| Formula | Symmetry | Case | Method | Remark | Distance between the Si-O neighbours that the load stretches most (at 5% tensile strain) [Å] | Distance between the Si-O neighbours that the load stretches most (at 7.5% tensile strain) [Å] | Distance between the Si-O neighbours that the load stretches most (at 10% tensile strain) [Å] | Distance between the Si-O neighbours that the load stretches most (at 12.5% tensile strain) [Å] | Distance between the Si-O neighbours that the load stretches most (at 15% tensile strain) [Å] | Distance between the Si-O neighbours that the load stretches most (at 15.6% tensile strain) [Å] |
|---|---|---|---|---|---|---|---|---|---|---|
| tetragonal SiO2 | P41212 | tetragonal α-cristobalite, [001] tension, other five stress components relaxed | r²SCAN | past the first instability in r2SCAN | 1.613 | 1.612 | 1.612 | 1.611 | 1.613 | 1.613 |